Calculated properties

r2SCAN gives CsCl-type AlFe (remark: doubtful: it relaxed to a cell whose proportions differ from the given one's by over 8%) a magnetization M of 0.97 Bohr magnetons per atom.
PBEsol+SOC predicts that AlO6RuSr2 (Fm-3m) (remark: not the ground state) has a magnetization M of 0.25 Bohr magnetons per atom.
PBEsol+U predicts that O2Pu (I41/amd) has a magnetization M of 1.33 Bohr magnetons per atom.
r²SCAN+rVV10 predicts that Cr5Fe3Mn3Si5 (R3m) (+3% biaxial strain in the (0001) plane, other dimensions held) (remark: doubtful) has a magnetization M of 1.43 Bohr magnetons per atom.
PBEsol predicts that Ba4O12RuSn2Ti (R-3m) has a magnetization M of 0.10 Bohr magnetons per atom.
v2-sregTM gives MnNbO3 (R-3c) a magnetization M of 0.80 Bohr magnetons per atom.
TASK gives Al2FeV (I4/mmm) a magnetization M of 1.02 Bohr magnetons per atom.
r²SCAN+rVV10 predicts that BFe2 (I4/mcm) (-2.4% biaxial strain in the (001) plane) has a magnetization M of 1.51 Bohr magnetons per atom. In the lab, unstrained BFe2 (I4/mcm) shows a saturation moment per atom of 1.27 μB (extrapolated to 0 K).